Computed values

zinc-blende SiGe, Ge vacancy, an ordered alloy, net spin 1 μB at charge -1 and 2 μB at charge -2
functional: r2SCAN + one-dimensional multiphonon theory with HSE06 coupling
remark: the same atoms are lower as another defect; the spin is unsure; the carrier changes its orbital on the way; from an extrapolated curve; other routes probably dominate; such values missed their lab check badly, and real capture can be far faster
hole trapping cross-section at 300 K, direct multiphonon mechanism, trap charge -2 before capture: 5e-20 cm²

β-Si3N4 in P63/m, vanadium (V, which isn't a vacancy) on Si's site, net spin 1 μB at charge 0 and 2 μB at charge -1
functional: DD-r2SCAN + one-dimensional multiphonon theory with HSE06 coupling
remark: other routes probably dominate; depends on where the coupling is taken; such values missed their lab check badly, and real capture can be far faster
hole trapping cross-section at 300 K, direct multiphonon mechanism, trap charge -1 before capture: 1e-22 cm²